Nb3Sb2S6 in P63/mcm / r2SCAN / reflectance (450 nm) 38 % / reflectance (550 nm) 38 % / reflectance (633 nm) 41 % / reflectance (650 nm) 41 %
Sc8PSe3S3 in R-3m / r2SCAN / reflectance (450 nm) 20 % / reflectance (550 nm) 44 % / reflectance (633 nm) 53 % / reflectance (650 nm) 54 %
Hf2AsTe2 in R-3m / r2SCAN+rVV10 / reflectance (450 nm) 35 % / reflectance (550 nm) 38 % / reflectance (633 nm) 35 % / reflectance (650 nm) 35 %
PtGaAl in F-43m / r2SCAN / reflectance (450 nm) 49 % / reflectance (550 nm) 84 % / reflectance (633 nm) 88 % / reflectance (650 nm) 88 %
Ca2Pt7GaSi3 in I-4m2 / r2SCAN / reflectance (450 nm) 55 % / reflectance (550 nm) 59 % / reflectance (633 nm) 60 % / reflectance (650 nm) 59 %
ScNiAlN in P4/nmm / r2SCAN / reflectance (450 nm) 37 % / reflectance (550 nm) 40 % / reflectance (633 nm) 37 % / reflectance (650 nm) 37 %
La7Zn3 in C2/m / r2SCAN / reflectance (450 nm) 67 % / reflectance (550 nm) 70 % / reflectance (633 nm) 68 % / reflectance (650 nm) 68 %
TlS (thallium monosulfide) in R-3m / r2SCAN+rVV10 / reflectance (450 nm) 44 % / reflectance (550 nm) 34 % / reflectance (633 nm) 33 % / reflectance (650 nm) 34 %
YMg2Pd5 in I4/mmm / r2SCAN / reflectance (450 nm) 54 % / reflectance (550 nm) 49 % / reflectance (633 nm) 50 % / reflectance (650 nm) 50 %
Mg3Zn8Ga in R3m / r2SCAN / reflectance (450 nm) 84 % / reflectance (550 nm) 83 % / reflectance (633 nm) 82 % / reflectance (650 nm) 82 %
NbPd6Ag in P4/mmm / r2SCAN / reflectance (450 nm) 63 % / reflectance (550 nm) 66 % / reflectance (633 nm) 66 % / reflectance (650 nm) 67 %
Tm2Mo2C3 in C2/m / r2SCAN / reflectance (450 nm) 42 % / reflectance (550 nm) 43 % / reflectance (633 nm) 45 % / reflectance (650 nm) 45 %
YPd5Au2 in Pbam / r2SCAN / reflectance (450 nm) 50 % / reflectance (550 nm) 54 % / reflectance (633 nm) 59 % / reflectance (650 nm) 60 %
Ca2Ir3CuGe4 in P-4m2 / r2SCAN / reflectance (450 nm) 47 % / reflectance (550 nm) 54 % / reflectance (633 nm) 70 % / reflectance (650 nm) 71 %
La2NiGa3 in Cm / r2SCAN / reflectance (450 nm) 54 % / reflectance (550 nm) 53 % / reflectance (633 nm) 53 % / reflectance (650 nm) 52 %
Y2NiAl4Ge2 in I4/mmm / r2SCAN / reflectance (450 nm) 50 % / reflectance (550 nm) 46 % / reflectance (633 nm) 48 % / reflectance (650 nm) 48 %
MgCu5Au7 in Imm2 / r2SCAN / reflectance (450 nm) 56 % / reflectance (550 nm) 66 % / reflectance (633 nm) 74 % / reflectance (650 nm) 76 %
La2Ir3AgSb4 in P-4m2 / r2SCAN / reflectance (450 nm) 41 % / reflectance (550 nm) 40 % / reflectance (633 nm) 40 % / reflectance (650 nm) 40 %
RhSn2 in I4/mcm / r2SCAN / reflectance (450 nm) 47 % / reflectance (550 nm) 56 % / reflectance (633 nm) 57 % / reflectance (650 nm) 57 %
Au5Sb3 in P4/mmm / r2SCAN / reflectance (450 nm) 74 % / reflectance (550 nm) 77 % / reflectance (633 nm) 80 % / reflectance (650 nm) 80 %
Hf2TiGa in P4/mmm / r2SCAN / reflectance (450 nm) 52 % / reflectance (550 nm) 60 % / reflectance (633 nm) 63 % / reflectance (650 nm) 63 %
Sr2Pt2Sb in Immm / r2SCAN+rVV10 / reflectance (450 nm) 42 % / reflectance (550 nm) 52 % / reflectance (633 nm) 51 % / reflectance (650 nm) 51 %
Rh4Zn3In in R-3m / r2SCAN / reflectance (450 nm) 52 % / reflectance (550 nm) 53 % / reflectance (633 nm) 49 % / reflectance (650 nm) 49 %
Ca2PdAg in P4/mmm / r2SCAN / reflectance (450 nm) 55 % / reflectance (550 nm) 72 % / reflectance (633 nm) 76 % / reflectance (650 nm) 77 %
Sc2ZrGaC in P4/mmm / r2SCAN / reflectance (450 nm) 53 % / reflectance (550 nm) 51 % / reflectance (633 nm) 49 % / reflectance (650 nm) 49 %
Co4Rh3 in I4/mmm / r2SCAN / reflectance (450 nm) 66 % / reflectance (550 nm) 68 % / reflectance (633 nm) 70 % / reflectance (650 nm) 71 %
K4PdO4 in I4/m / r2SCAN / reflectance (450 nm) 9 % / reflectance (550 nm) 11 % / reflectance (633 nm) 21 % / reflectance (650 nm) 17 %
K8CaSe6 in I-42m / r2SCAN+rVV10 / reflectance (450 nm) 10 % / reflectance (550 nm) 8 % / reflectance (633 nm) 28 % / reflectance (650 nm) 31 %
Pd2PtCu3 in Cmmm / r2SCAN / reflectance (450 nm) 56 % / reflectance (550 nm) 58 % / reflectance (633 nm) 64 % / reflectance (650 nm) 64 %
Y2MgAg5 in I4/mmm / r2SCAN / reflectance (450 nm) 56 % / reflectance (550 nm) 56 % / reflectance (633 nm) 59 % / reflectance (650 nm) 59 %
Sc2ZrPd5 in Pbam / r2SCAN / reflectance (450 nm) 44 % / reflectance (550 nm) 47 % / reflectance (633 nm) 51 % / reflectance (650 nm) 51 %
Sc2CuZn2 in C2/m / r2SCAN / reflectance (450 nm) 46 % / reflectance (550 nm) 52 % / reflectance (633 nm) 60 % / reflectance (650 nm) 62 %